| Crystal | System | Functional | Remark | C_Q(¹⁷O) [MHz] |
|---|---|---|---|---|
| a-InGaZnO₄ (cooling rate 270 K/ps) | O atom (bonded to 1 In, 2 Ga and 1 Zn; to 1 In, 1 Ga and 1 Zn without the defect; 2.94 Å from the defect) at interstitial H (charge -1; as a hydroxyl; nearest metals Zn at 2.6 Å, In at 2.7 Å, In at 2.7 Å, In at 2.7 Å and In at 2.9 Å) | HSE06 on r²SCAN geometries | such values missed their lab check; a learned potential made the glass; it may ionize in a larger cell; metals trap two of the electrons, and in HSE06 such forms are almost never as stable as charge +1 | 2.53 |